DFT results

Within ωB97M-V//ωB97X-D3(BJ), gaseous SnFBr2 (name: dibromofluorotin) (remark: not checked against measurements) is found to have a vertical IP of 9.59 eV, an AIE of 8.69 eV, a vertical electron affinity (VEA) of 3.34 eV, an adiabatic electron affinity of 4.05 eV and a vertical detachment energy (VDE) of the anion of 4.44 eV.
Within CCSD(T)//ωB97X-D3(BJ), gaseous Si(NH2)4 (name: tetraaminosilane) (remark: not checked against measurements) is found to have a vertical IP of 9.32 eV and an AIE of 8.61 eV.
gaseous SnOF2 (name: difluorooxotin) was studied in CCSD(T)//ωB97X-D3(BJ) (remark: not checked against measurements), where its vertical IP equals 11.36 eV, its AIE equals 10.94 eV, its vertical electron affinity (VEA) equals 1.75 eV, its adiabatic electron affinity equals 2.95 eV and its vertical detachment energy (VDE) of the anion equals 4.15 eV.
Within PBE0-D3(BJ)//ωB97X-D3(BJ), gaseous Pt(OAc)2 (name: bis(acetato)platinum) (remark: not checked against measurements) is found to have a vertical IP of 8.80 eV, an AIE of 8.60 eV, an adiabatic electron affinity of 1.34 eV and a vertical detachment energy (VDE) of the anion of 3.28 eV.
gaseous SnMeEt (name: ethyl(methyl)tin) was studied in CCSD(T)//ωB97X-D3(BJ) (remark: not checked against measurements), where its vertical IP equals 7.94 eV, its AIE equals 7.61 eV, its vertical electron affinity (VEA) equals 0.71 eV, its adiabatic electron affinity equals 0.81 eV and its vertical detachment energy (VDE) of the anion equals 0.84 eV.
gaseous TiCl(NH3) (name: amminechlorotitanium) was studied in CCSD(T)//ωB97X-D3(BJ) (remark: not checked against measurements; a ground state's spin is unsure), where its vertical IP equals 6.03 eV, its AIE equals 5.74 eV, its vertical electron affinity (VEA) equals 0.74 eV and its adiabatic electron affinity equals 0.81 eV.
Within ωB97M-V//ωB97X-D3(BJ), gaseous BCl2(NEtMe) (name: dichloro(ethylmethylamino)borane) is found to have a vertical IP of 9.43 eV.
Within CCSD(T)//ωB97X-D3(BJ), gaseous PH2(SiH3) (name: (silyl)phosphine) (remark: not checked against measurements) is found to have a vertical IP of 9.93 eV and an AIE of 9.01 eV.